Compound & Symmetry & System & Method & Remark & Result \\
\hline
Cu2Sb-type manganese aluminum germanide (100) & - & 7.7 Å film & GGA-PBEsol & - & mean distance to the nearest neighbour 2.478 Å; distance between the film's outermost nuclei 6.093 Å; shortest distance between two atoms 2.441 Å \\
hexagonal HfCr2 (10-10) & P6_3/mmc, hexagonal & 13.0 Å film & r2SCAN+rVV10 & doubtful: it includes the strain energy of another functional's geometry & surface energy 3.13 J/m² \\
double perovskite Cs2AgInF6 & - & - & HSE06@PBE & - & theoretical band gap 4.05 eV \\
fluorite-type CoSi2 & Fm-3m & - & LDA & doubtful & density of states within about 0.4 eV of the Fermi level 0.359 states/eV per atom \\
rhombohedral SiGe (10-10) & R-3m, rhombohedral & 3.4 Å film, hydrogen-capped & HSE06@PBE & - & ionization potential 5.68 eV \\
InAl3As4 & Cm & Zn substituting for Al (site 1 of 3), 16.7% Zn & GGA-PBEsol & - & lattice constant a 13.57 Å; lattice constant b 4.056 Å; lattice constant c 7.073 Å; mean distance from the doped site to its 4 nearest neighbours 2.446 Å; change in volume per atom -0.597 % \\
orthorhombic InGa2N3 (100) & Cmc2_1, orthorhombic & 9.9 Å film & HSE06@PBE & - & electron affinity 4.52 eV \\
tetragonal PtAl4 (110) & I4/m, tetragonal & 4.4 Å film & GGA-PBEsol & - & density of states within about 0.2 eV of the Fermi level 0.571 states/eV per atom \\
orthorhombic Si3Ge & Imm2, orthorhombic & neutral native silicon interstitial (Si_i), 32-atom cell & r²SCAN & - & largest shift of a host atom 0.108 Å \\
orthorhombic SiCO4 & C222_1, orthorhombic & - & GGA-PBEsol & - & mean electron mass 0.57 electron masses \\
Sc2AlN3 & I4/mmm & (110) surface, 8.8 Å film & rev-vdW-DF2 & - & theoretical band gap 0.75 eV \\
rhombohedral Y2ScInN4 (11-20) & R3m, rhombohedral & 6.7 Å film & LDA & - & electron affinity 2.49 eV \\
TiTaAl4 & Amm2 & (010) surface, 7.8 Å film & PET-OMat-S (machine-learned potential) & - & surface energy 1.75 J/m² \\
monoclinic WMoO6 & Pm, monoclinic & nanosheet, 1 layer & GGA-PBE & doubtful & ionization potential 8.10 eV \\
Rh3Al & P63/mmc & (0001) surface, 8.6 Å film & BLYP & doubtful: it includes the strain energy of another functional's geometry & surface energy 1.23 J/m² \\
β-ruthenium tetraphosphide (001) & - & 18.6 Å film & GGA-PBEsol & - & ionization potential 5.10 eV \\